Computed values

harmonic transition-state theory on r²SCAN+rVV10//rev-vdW-DF2 gives the decomposition of the NO adsorbate to N and O adatoms on aluminum-terminated theta-CuAl2(001) (remark: the same calculation in rev-vdW-DF2 missed its lab check on barriers; the saddle has no imaginary mode on a rigid slab; the surface itself rearranges) a log10 of the forward rate coefficient in s⁻¹ at 200 °C of 10.8, a log10 of the forward rate coefficient in s⁻¹ at 300 °C of 11.2, a log10 of the forward rate coefficient in s⁻¹ at 400 °C of 11.5 and a log10(k_rev/s⁻¹) at 300 °C, per site at unit coverages of -22.4. harmonic transition-state theory on rev-vdW-DF2 predicts that the elementary step Ir(CH2CCH2)* + * → Ir* + CH2CCH2* on Ir(111) (remark: this method missed its lab check on barriers) has a log10 of the forward rate coefficient in s⁻¹ at 200 °C of 6.7, a log10 of the forward rate coefficient in s⁻¹ at 300 °C of 7.7, a log10 of the forward rate coefficient in s⁻¹ at 400 °C of 8.5 and a log10(k_rev/s⁻¹) at 300 °C, per site at unit coverages of 9.1. harmonic transition-state theory on rev-vdW-DF2 predicts that the reaction CH3C(O)2CHC(CH2)O* → CH3C(O)2CC(CH2)O* + H* on Rh(211) (remark: this method missed its lab check on barriers) has a log10 of the forward rate coefficient in s⁻¹ at 200 °C of 6.6, a log10 of the forward rate coefficient in s⁻¹ at 300 °C of 7.8, a log10 of the forward rate coefficient in s⁻¹ at 400 °C of 8.7 and a log10(k_rev/s⁻¹) at 300 °C, per site at unit coverages of 6.3. harmonic transition-state theory on r²SCAN+rVV10//rev-vdW-DF2 gives the reaction CoCp(CO)2* → Co(cyclo[CCHCHCHCH])(CO)2* + H* on Al/Co-terminated CoAl(110) (remark: the same calculation in rev-vdW-DF2 missed its lab check on barriers; the program warned about an electronic state; it probably has a faster way to split; the slab's lower magnetic state isn't used) a log10 of the forward rate coefficient in s⁻¹ at 200 °C of 13.0, a log10 of the forward rate coefficient in s⁻¹ at 300 °C of 13.1 and a log10 of the forward rate coefficient in s⁻¹ at 400 °C of 13.1. harmonic transition-state theory on RPBE//rev-vdW-DF2 gives scission of SiH2I2* into SiHI2* and H* on the (100) face of the δ phase of Ni2Si terminated by Ni (axes b < a < c) (remark: an adsorbate has partly split; it probably has a faster way to split) a log10 of the forward rate coefficient in s⁻¹ at 200 °C of 13.0, a log10 of the forward rate coefficient in s⁻¹ at 300 °C of 13.1 and a log10 of the forward rate coefficient in s⁻¹ at 400 °C of 13.1. harmonic transition-state theory on RPBE//rev-vdW-DF2 gives the MoSi2(112) surface reaction MoF6* → MoF5* + F* (tetragonal structure, Si-terminated slab, 16.9 at./nm² of preadsorbed Si) (lateral cell area: 1.24 nm²) (remark: the layer rearranges into a lower form than its reference; the layer has a lower arrangement that the search missed; the surface itself rearranges; counts from the reactant's rearranged layer; only an estimate, as no saddle converged; further bonds break past the saddle) a log10 of the forward rate coefficient in s⁻¹ at 200 °C of 13.0, a log10 of the forward rate coefficient in s⁻¹ at 300 °C of 13.1 and a log10 of the forward rate coefficient in s⁻¹ at 400 °C of 13.1. harmonic transition-state theory on RPBE//rev-vdW-DF2 gives the surface reaction CuO(ads) → Cu(ads) + O(ads) on Cu(111) (remark: the saddle has no imaginary mode on a rigid slab) a log10 of the forward rate coefficient in s⁻¹ at 200 °C of 11.6, a log10 of the forward rate coefficient in s⁻¹ at 300 °C of 11.7, a log10 of the forward rate coefficient in s⁻¹ at 400 °C of 11.8 and a log10(k_rev/s⁻¹) at 300 °C, per site at unit coverages of 10.7. harmonic transition-state theory on r²SCAN+rVV10//rev-vdW-DF2 gives the formation of SiH3SiH2* and SiH3* from Si3H8* on the Si-terminated (111) face of CoSi2 precoated with silicon at 16.1 at./nm² (lateral cell area: 1.12 nm²) (remark: the same calculation in rev-vdW-DF2 missed its lab check on clean surfaces' barriers) a log10 of the forward rate coefficient in s⁻¹ at 200 °C of 2.8, a log10 of the forward rate coefficient in s⁻¹ at 300 °C of 4.4, a log10 of the forward rate coefficient in s⁻¹ at 400 °C of 5.6, a log10(k_rev/s⁻¹) at 300 °C, per site at unit coverages of -7.8 and a reactive sticking coefficient at 300 °C (log10) of -8.1. harmonic transition-state theory on rev-vdW-DF2 gives the reaction ScCpCl* → ScCl* + (Cp)* on Al/Sc-terminated Al3Sc(111) (remark: this method missed its lab check on barriers; DFT didn't follow the whole path) a log10 of the forward rate coefficient in s⁻¹ at 200 °C of -4.6, a log10 of the forward rate coefficient in s⁻¹ at 300 °C of -1.6, a log10 of the forward rate coefficient in s⁻¹ at 400 °C of 0.5 and a log10(k_rev/s⁻¹) at 300 °C, per site at unit coverages of 6.7. harmonic transition-state theory on RPBE//rev-vdW-DF2 gives dissociation of adsorbed cyclo[CH2CH2CH2CHCH] into cyclo[CH2CH2CHCHCH]* and H* on Al/Ir-terminated IrAl(110) a log10 of the forward rate coefficient in s⁻¹ at 200 °C of 4.8, a log10 of the forward rate coefficient in s⁻¹ at 300 °C of 6.3, a log10 of the forward rate coefficient in s⁻¹ at 400 °C of 7.4, a log10(k_rev/s⁻¹) at 300 °C, per site at unit coverages of 4.9 and a reactive sticking coefficient at 300 °C (log10) of -9.7. harmonic transition-state theory on r²SCAN+rVV10//rev-vdW-DF2 gives the cleavage of adsorbed CH3C(CH2)CH2 into a surface-bound trimethylenemethane ligand and one hydrogen adatom on Ru(0001) (tmm: trimethylenemethane) (remark: the same calculation in rev-vdW-DF2 missed its lab check on barriers) a log10 of the forward rate coefficient in s⁻¹ at 200 °C of 9.6, a log10 of the forward rate coefficient in s⁻¹ at 300 °C of 10.3, a log10 of the forward rate coefficient in s⁻¹ at 400 °C of 10.7 and a log10(k_rev/s⁻¹) at 300 °C, per site at unit coverages of 5.8. harmonic transition-state theory on r²SCAN+rVV10//rev-vdW-DF2 predicts that the reaction SiH3CH3* → SiH2CH3* + H* on Si-terminated ZrSi2(021) (axes c < a < b) (remark: the same calculation in rev-vdW-DF2 missed its lab check on barriers; DFT didn't follow the whole path) has a log10 of the forward rate coefficient in s⁻¹ at 200 °C of 10.0, a log10 of the forward rate coefficient in s⁻¹ at 300 °C of 10.4, a log10 of the forward rate coefficient in s⁻¹ at 400 °C of 10.6, a log10(k_rev/s⁻¹) at 300 °C, per site at unit coverages of -2.2 and a reactive sticking coefficient at 300 °C (log10) of -1.4. harmonic transition-state theory on r²SCAN+rVV10//rev-vdW-DF2 gives acac* + NH3* → Hacac* + NH2* on Mo(110) (Hacac: acetylacetone (enol), acac: acetylacetonate) (remark: the same calculation in rev-vdW-DF2 missed its lab check on barriers; the barrier may be too low, as DFT didn't follow the whole path) a log10 of the forward rate constant in site⁻¹ s⁻¹ at 200 °C and unit coverages of 1.4, a log10 of the forward rate constant in site⁻¹ s⁻¹ at 300 °C and unit coverages of 3.2, a log10 of the forward rate constant in site⁻¹ s⁻¹ at 400 °C and unit coverages of 4.4 and a log10(k_rev/s⁻¹) at 300 °C, per site at unit coverages of 7.7. harmonic transition-state theory on r²SCAN+rVV10//rev-vdW-DF2 gives CH3CH2CH2* → CH3CHCH2* + H* on the Al-terminated Al3Ti(110) surface (remark: the same calculation in rev-vdW-DF2 missed its lab check on barriers) a log10 of the forward rate coefficient in s⁻¹ at 200 °C of 2.2, a log10 of the forward rate coefficient in s⁻¹ at 300 °C of 4.1, a log10 of the forward rate coefficient in s⁻¹ at 400 °C of 5.4 and a log10(k_rev/s⁻¹) at 300 °C, per site at unit coverages of 8.6. harmonic transition-state theory on RPBE//rev-vdW-DF2 gives the decomposition of TiF4* to TiF3* + F* over silicon-terminated C54 TiSi2(111) with additional preadsorbed silicon (8.8 atoms/nm²) (lateral cell area: 1.36 nm²) (remark: DFT didn't follow the whole path; the saddle is mainly another motion than the bond's breaking; the reactant is unbound in this method, so this means little) a log10 of the forward rate coefficient in s⁻¹ at 200 °C of 3.2, a log10 of the forward rate coefficient in s⁻¹ at 300 °C of 4.7 and a log10 of the forward rate coefficient in s⁻¹ at 400 °C of 5.7. harmonic transition-state theory on RPBE//rev-vdW-DF2 predicts that the dissociation of adsorbed CH2NH2 to adsorbed CHNH2 and H on Sc/Si-terminated ScSi(010) (unit cell with c < a < b) has a log10 of the forward rate coefficient in s⁻¹ at 200 °C of -3.6, a log10 of the forward rate coefficient in s⁻¹ at 300 °C of -0.7, a log10 of the forward rate coefficient in s⁻¹ at 400 °C of 1.3 and a log10(k_rev/s⁻¹) at 300 °C, per site at unit coverages of 5.8. harmonic transition-state theory on r²SCAN+rVV10//rev-vdW-DF2 gives the reaction SiF* → F* + Si* on Si/Ti-terminated Ti5Si3(0001) (remark: the same calculation in rev-vdW-DF2 missed its lab check on barriers; run without spin, with rev-vdW-DF2's change with spin added; the program warned about an electronic state) a log10 of the forward rate coefficient in s⁻¹ at 200 °C of 9.8, a log10 of the forward rate coefficient in s⁻¹ at 300 °C of 10.3, a log10 of the forward rate coefficient in s⁻¹ at 400 °C of 10.6 and a log10(k_rev/s⁻¹) at 300 °C, per site at unit coverages of -0.7. harmonic transition-state theory on optB88-vdW//rev-vdW-DF2 predicts that SiHCl3* → SiCl3* + H* on the Si-terminated tetragonal WSi2(112) surface (remark: the same calculation in rev-vdW-DF2 missed its lab check on barriers) has a log10 of the forward rate coefficient in s⁻¹ at 200 °C of 7.1, a log10 of the forward rate coefficient in s⁻¹ at 300 °C of 7.9, a log10 of the forward rate coefficient in s⁻¹ at 400 °C of 8.5, a log10(k_rev/s⁻¹) at 300 °C, per site at unit coverages of -2.8 and a reactive sticking coefficient at 300 °C (log10) of -4.0. harmonic transition-state theory on r²SCAN+rVV10//rev-vdW-DF2 predicts that the reaction AlCpCl* → Al(Cp)* + Cl* on Al/Ni-terminated NiAl(110) (remark: the same calculation in rev-vdW-DF2 missed its lab check on barriers) has a log10 of the forward rate coefficient in s⁻¹ at 200 °C of 11.3, a log10 of the forward rate coefficient in s⁻¹ at 300 °C of 11.5, a log10 of the forward rate coefficient in s⁻¹ at 400 °C of 11.6 and a log10(k_rev/s⁻¹) at 300 °C, per site at unit coverages of 10.6. harmonic transition-state theory on RPBE//rev-vdW-DF2 predicts that the elementary step MoOCl4* + SiH3* → MoOCl3* + SiH3Cl* on Si-terminated Mo3Si(110) (remark: further bonds break past the saddle) has a log10 of the forward rate constant in site⁻¹ s⁻¹ at 200 °C and unit coverages of 6.2, a log10 of the forward rate constant in site⁻¹ s⁻¹ at 300 °C and unit coverages of 7.4, a log10 of the forward rate constant in site⁻¹ s⁻¹ at 400 °C and unit coverages of 8.3 and a log10(k_rev/s⁻¹) at 300 °C, per site at unit coverages of 4.0. harmonic transition-state theory on optB88-vdW//rev-vdW-DF2 predicts that the reaction SiN(C(CH3)(NCH(CH3)2))(CH(CH3)2)* → iPr-amd* + Si* on Ni/Si-terminated NiSi(111) (iPr-amd: N,N'-diisopropylacetamidinate) (remark: the same calculation in rev-vdW-DF2 missed its lab check on barriers; the barrier may be too low, as DFT didn't follow the whole path) has a log10 of the forward rate coefficient in s⁻¹ at 200 °C of 4.4, a log10 of the forward rate coefficient in s⁻¹ at 300 °C of 5.9, a log10 of the forward rate coefficient in s⁻¹ at 400 °C of 6.9 and a log10(k_rev/s⁻¹) at 300 °C, per site at unit coverages of 3.2. harmonic transition-state theory on rev-vdW-DF2 gives CH3CHCH* → CH2CHCH* + H* on the Si-terminated NiSi2(111) surface (remark: this method missed its lab check on barriers) a log10 of the forward rate coefficient in s⁻¹ at 200 °C of 1.7, a log10 of the forward rate coefficient in s⁻¹ at 300 °C of 3.5, a log10 of the forward rate coefficient in s⁻¹ at 400 °C of 4.7 and a log10(k_rev/s⁻¹) at 300 °C, per site at unit coverages of 4.6. harmonic transition-state theory on r²SCAN+rVV10//rev-vdW-DF2 predicts that the reaction Pt(CH3)2* → Pt(CH3)* + CH3* on Pt(111) (remark: the same calculation in rev-vdW-DF2 missed its lab check on barriers; no saddle, as the path falls straight to the products) has a log10 of the forward rate coefficient in s⁻¹ at 200 °C of 9.2, a log10 of the forward rate coefficient in s⁻¹ at 300 °C of 9.8, a log10 of the forward rate coefficient in s⁻¹ at 400 °C of 10.2 and a log10(k_rev/s⁻¹) at 300 °C, per site at unit coverages of 8.5. harmonic transition-state theory on RPBE//rev-vdW-DF2 predicts that the SiF2CH3* ⟶ CH3* + SiF2* dissociation on the mixed Ru/Si-terminated (110) facet of RuSi (CsCl type) has a log10 of the forward rate coefficient in s⁻¹ at 200 °C of 0.0, a log10 of the forward rate coefficient in s⁻¹ at 300 °C of 2.2, a log10 of the forward rate coefficient in s⁻¹ at 400 °C of 3.7 and a log10(k_rev/s⁻¹) at 300 °C, per site at unit coverages of 7.5.